formula & space group & system & theory & remark & result \\
\hline
AgCa$_{4}$Zn & #123 & - & PET-OMat-S (machine-learned potential) & - & isotropic shear modulus μ (Hill approximation) 14.07 GPa; E$_{VRH}$ 35.42 GPa; C11 45.18 GPa; C12 13.84 GPa; C13 16.93 GPa; C33 34.81 GPa \\
Se$_{2}$V$_{3}$ & #139 & - & rVV10 & - & formation energy -0.46 eV atom⁻¹ \\
BaCaNi & P21/m & +2% uniaxial strain along [100], other dimensions held & SevenNet-0 (machine-learned potential) & doubtful: it relaxed to a cell whose proportions differ from the given one's by over 8%; without LO-TO splitting & maximum zone-center phonon frequency (no LO-TO splitting) 174 cm⁻¹ \\
Pt3RhCu2Al6 & I4mm & -2% biaxial strain in the (001) plane & r2SCAN & - & DOS within ~0.4 eV of E$_{F}$ 0.336 states/eV per atom; total energy per atom referenced to zero strain 5.403 meV atom⁻¹; ⟨σ$_{∥}$⟩ (tension positive) -2.449 GPa \\
Sc2GaAl2N5 & I-4m2 & on the lattice of In2GaAl2N5 & r2SCAN & - & mean NN distance 1.987 Å; average Sc-site bond length (4 nearest neighbors) 2.091 Å \\
AgGaY & #187 & - & optB86b-vdW & - & DOS within ~0.4 eV of E$_{F}$ 0.529 states/eV per atom \\
Ga$_{2}$PtRhTi$_{2}$ & #187 & biaxial ε$_{∥}$ = +2.4%, (0001) plane & PBEsol & - & lowest zone-center optical phonon frequency (negative if imaginary) 63.24 cm⁻¹ \\
CoIr5 & P4/mmm & - & vdW-DF-C09 & - & calculated band gap 0.00 eV \\
ordered Mg$_{0.4}$Zn$_{0.6}$S$_{0.2}$Se$_{0.8}$ & #160 & - & PBEsol & without LO-TO splitting & maximum zone-center phonon frequency (no LO-TO splitting) 333 cm⁻¹ \\
AgAlTa & #74 & - & MACE-MPA-0 (machine-learned potential) & - & highest Γ-point phonon frequency of the simulation cell 409.0 cm⁻¹ \\
AuO2F6 & P-1 & at 2 GPa & CHGNet 0.3.0+D3(BJ) (machine-learned potential) & - & lowest zone-center optical phonon frequency (negative if imaginary) 68.26 cm⁻¹ \\
HfNi$_{2}$P$_{2}$ & #164 & - & HSE06 & doubtful: the average over energy may be far from the value at the Fermi level itself, and can even change the other way & DOS within ~0.2 eV of E$_{F}$ 0.380 states/eV per atom \\